DFT results

rev-vdW-DF2 gives B2CSe (space group R3m) an energy of formation of 0.2 eV/atom. PBEsol predicts that substitutional Ga on the Ge site (next to 4 Ge) in Ge5Si3 (space group Pmm2) (1 of 20 replaced) has a substitution energy of 0.1 eV. PET-OMat-S (machine-learned potential) gives the (110) surface of CdAuSb (space group F-43m) (7.1 Å slab) a surface energy of 0.3 J/m2. PBE predicts that a neutral F monovacancy (next to 3 H) in KH3F4 (space group R-3c) (32 atoms per supercell) has a mean outward shift of the defect site's first shell of neighbours of -0.266 Å and a largest shift of a host atom of 0.266 Å.